First-principles data

compound & case & functional & remark & result \\
\hline
hydroxylated m-HfO$_{2}$(-111) termination (per nm²: 2.3 terminal OH, 2.3 μ-OH, 2.3 H$_{2}$O) & F atom (bonded to 2 Hf of the surface) of reacted XeF2 (split into Xe (with no bond to the surface) and 2 × F (on Hf)), θ = 0.76 nm⁻² & r²SCAN on r²SCAN+rVV10 geometries & other products may be lower & ground-state q$_{Bader}$(F) -0.78 e; Bader charge of F with the core hole (hole charge included) -0.02 e; adsorbate Bader electron gain in the core-hole state (overstates charge transfer) 0.22 \\
an extra F atom in amorphous Ta50C25N25 & in one cell, at the highest saddle of the easiest endless path, with nearby atoms Ta 2.10, Ta 2.16, N 2.23, N 2.25, Ta 2.40, Ta 2.57 Å away & r2SCAN meta-GGA & a learned potential made the glass & AIM charge of F -0.81 e; approximate V̄_F per atom 12.9 Å3; maximum host-atom displacement (N atom) 0.53 Å \\
bare GaAs(110) & F atom (bonded to As of the surface) of reacted XeF2 (split into Xe (with no bond to the surface), F (on Ga) and F (on As)), coverage 0.74 per nm² & r²SCAN on r²SCAN+rVV10 geometries & other products may be lower & ground-state q$_{Bader}$(F) -0.67 e; Bader charge of F with the core hole (hole charge included) 0.01 e; adsorbate Bader electron gain in the core-hole state (overstates charge transfer) 0.29 \\
adsorbate-free hexagonal La$_{2}$O$_{3}$(0001) & F atom (bonded to 2 La of the surface) of reacted SF6 (split into F4S (on La) and 2 × F (on La)), θ = 0.83 nm⁻² & r²SCAN on r²SCAN+rVV10 geometries & other products may be lower; a little less sure, as it converged slowly & Bader charge of F with the core hole (hole charge included) -0.04 e; adsorbate Bader electron gain in the core-hole state (overstates charge transfer) 0.16 \\